First-principles data

boron at the (001) twist boundary (Σ5) of fcc iridium, interstitial impurity, 1.35 impurity atoms per nm²; PBEsol+SOC + Landauer transport (remark: the same calculation in r2SCAN missed its lab check on pure metals' clean boundaries; may not be converged); additional specific resistance due to the solute: 0.016 fΩ m²; RA: 0.628 fΩ m²; 1 − T̄ (T̄ = mean electron transmission probability): 54.7 %; conductance per area from the Landauer formula: 0.8711 ×10¹⁵ S/m²
O at the Σ13 (510) symmetric tilt boundary with a [001] tilt axis in bcc tungsten, interstitial impurity, 3.91 impurity atoms per nm²; PBEsol + Landauer transport (remark: the same calculation in r2SCAN missed its lab check on pure metals' clean boundaries; may not be converged); additional specific resistance due to the solute: 0.619 fΩ m²; RA: 1.37 fΩ m²; 1 − T̄ (T̄ = mean electron transmission probability): 56.8 %; conductance per area from the Landauer formula: 0.4137 ×10¹⁵ S/m²
substitutional P (Si site) at the (111) twin boundary of NiSi in the MnP structure, areal solute density 0.88 atoms/nm²; r²SCAN + Landauer transport (remark: this method missed its lab check on pure metals' clean boundaries; may not be converged); additional specific resistance due to the solute: -0.010 fΩ m²; RA: 1.55 fΩ m²; 1 − T̄ (T̄ = mean electron transmission probability): 48.6 %; conductance per area from the Landauer formula: 0.3146 ×10¹⁵ S/m²